Calculated properties

According to RPBE ΔSCF on r2SCAN+rVV10 geometries, a surface Ni atom (bonded to 4 Si, and to O of the adsorbate; 0.1 Å above the adsorbate-free surface's top heavy atom) beside intact adsorbed HCOOH on clean (010)-oriented NiSi surface (Pnma convention, b shorter than a and c) (surface coverage 0.89 nm⁻²) (remark: its lab check passed, but had no case like this; the thin slab distorts; the surface is metastable, as it has a lower form; its calibration, in a metal, may not carry over) has a Ni 2p3/2 core-level binding energy relative to EF (calibrated against one experimental peak) of 852.72 eV.
At the PBEsol ΔSCF on r2SCAN+rVV10 geometries level, a surface Ni atom (bonded to 6 Al and 4 Ni, and to Si of the adsorbate; 0.2 Å below the adsorbate-free surface's top heavy atom) beside reacted SiI4 (split into Si (on Al and Ni) and 4 × I (on Al and Ni)) on bare NiAl(110) surface (surface coverage 1.08 nm⁻²) (remark: its lab check passed, but had no case like this; other products may be lower) shows a Ni 2p3/2 core-level binding energy relative to EF (calibrated against one experimental peak) of 853.03 eV and a Ni 2p3/2 binding energy shift relative to the substrate peak of 0.16 eV.